First-principles data

Crystal  Space group  System  Functional  Energy of cleavage [J m-2]
MoSTe  P3m1  sheet, 2 layers  PBE+D3(BJ)  0.66
NbTaO4  Cm  sheet, 2 layers  PBE+D3(BJ)  0.48
Sb2S3  Pnma, orthorhombic  2D sheet, 2 layers  SevenNet-l3i5+D3(BJ) (machine-learned potential)  0.59
1T-HfS2  P-3m1, trigonal  2D sheet, 4 layers  PBE+D3(BJ)  0.42